First-principles data

| formula | symmetry | case | functional | remark | IP [eV] |
|---|---|---|---|---|---|
| NaInSi2O6 | C2/c | (001) surface, 5.1 Å film | HISS | - | 7.60 |
| Fr2TlRhF6 | Fm-3m | (110) surface, 13.1 Å film | PBEsol | - | 4.60 |
| CaWO4 | I41/amd | (100) surface, 11.0 Å film | r²SCAN+rVV10 | - | 7.89 |
| Pb2HgO2Cl2(010) | C2/m | 5.8 Å thick film | r2SCAN | - | 6.02 |
| InSbSSe2 | - | neutral antisite selenium on the indium sublattice (Se_In) in a sheet, 35 atoms/cell | HSE06 | doubtful | 5.26 |
| U2O2Te | I4/mmm | (101) surface, 3.7 Å film | PBEsol+U | - | 2.60 |
| SrCaSn | - | (110) film, about 11 Å thick | LDA | - | 3.42 |
| pyrite-type PbO2 | Pa-3 | (001) surface, 10.8 Å film | r²SCAN+rVV10 | - | 7.88 |
| BiIn2SbTe6 | Pm | 2D sheet, 2 monolayers | rev-vdW-DF2 | doubtful | 4.92 |
| ZnIn4P4S(11-20) | R3m | 4.1 Å thick film | HSE06 | - | 5.86 |
| BaVF6(11-20) | R-3m | 7.4 Å thick film | r²SCAN+rVV10 | - | 6.38 |
| BaCu2Se2 | P-3m1 | (11-20) surface, 8.3 Å film | HISS+SOC | - | 4.26 |